Calculated properties

When BaMgO2 (Pnma) is calculated with sX-LDA, the computed direct band gap is 4.670 eV.